| Compound | Symmetry | Case | Functional | Remark | Result | experiment |
|---|---|---|---|---|---|---|
| Ag4SSe | No. 99 | - | r²SCAN+D3(BJ) | - | electron band mass 0.20 m₀ | - |
| ScZr3O | Pm-3m | - | MACE-MPA-0 (machine-learned potential) | - | ΔHf -1.12 eV atom⁻¹ | - |
| dolomite-type C2MgO6Sr | - | +2% equibiaxial strain in (0001), other strain components zero | HSE | - | calculated bandgap energy 7.01 eV | - |
| Ag2CuAl4 | P4/mmm | - | GGA-PBEsol | without LO-TO splitting | highest Γ-point phonon frequency 296 cm-1 | - |
| Ni2Te | No. 63 | biaxially strained by +0.5% in the (010) plane | r²SCAN | - | calculated bandgap energy 0.00 eV | - |
| NbSi | No. 63 | - | GGA-PBEsol | - | calculated bandgap energy 0.00 eV | - |
| GeSe4Sn3 | No. 8 | - | HSE | - | calculated direct band gap 1.475 eV | - |
| wurtzite aluminum phosphide | - | under an applied pressure of 6 GPa | r²SCAN | - | atomic volume 19.3 Å^3/atom | - |
| F6HgPdTl2 | No. 12 | - | PBEsol0 | - | calculated bandgap energy 3.68 eV | - |
| MgSe | P21/m | at 1.5 GPa | HSE | - | calculated bandgap energy 2.71 eV | MgSe (zinc blende, F-43m) at ambient pressure: band gap 4.05 eV (300 K) |
| La5PdSn2 | No. 139 | - | PET-OMAD-S (machine-learned potential) | - | ΔHf -0.61 eV atom⁻¹ | - |
| LiVOsSn | F-43m | - | GGA-PBEsol | - | ΔHf -0.20 eV atom⁻¹ | - |
| Ti5Pb | P2/m | - | PET-OMAD-S (machine-learned potential) | - | atomic volume 17.6 Å^3/atom | - |
| In2RhY | No. 63 | biaxially strained by +0.8% in the (100) plane | HSE | - | min. optical phonon freq. at Γ (imag. as negative) 82.19 cm-1 | - |
| GaAl2As3 | I-4m2 | +2.4% biaxial strain in the (110) plane, other dimensions held | TASK | - | calculated direct band gap 2.131 eV | - |
| HgIO6Y | No. 149 | - | rVV10 | - | calculated bandgap energy 0.89 eV | - |